First-principles data

At the PBEsol level, HfZrGeSiO8 [I-4] shows a CBM effective mass of 1.47 m_e.
At the PBEsol level, Zr2SnPtS8 [C2/m] shows a CBM effective mass of 0.43 m_e.
At the mBJ level, Mg2SnGeO6 [Cm] shows a CBM effective mass of 0.43 m_e.
At the LDA level, Mg3CdHgSSe4 [Pm] shows a CBM effective mass of 0.09 m_e.
According to PBEsol+U, FeTeS [Pmn2_1] has a CBM effective mass of 0.88 m_e.
According to PBE+D3(BJ), a sheet of 2H-WSSe [P63mc] (3 layers) has a CBM effective mass of 0.59 m_e.
According to r²SCAN, HfSi3O8 [Immm] has a CBM effective mass of 0.85 m_e.
At the revPBE level, Tl2SrPbI6 [C2/m] shows a CBM effective mass of 0.39 m_e.
At the rev-vdW-DF2 level, GaSe [C2/m] shows a CBM effective mass of 0.23 m_e. When GaSe (phase not stated) is measured, the electron mass is 1.6 m_e (along c).
According to r²SCAN, InGa3Al2P6 [C2] (remark: doubtful) has a CBM effective mass of 0.37 m_e.
According to PBE, HfZrTiSiO8 [I-4m2] has a CBM effective mass of 1.73 m_e.
According to LDA, Sr4Al3GaSi4H4 [P3m1] (remark: doubtful: the gap is so narrow that the bands may be inverted) has a CBM effective mass of 0.25 m_e.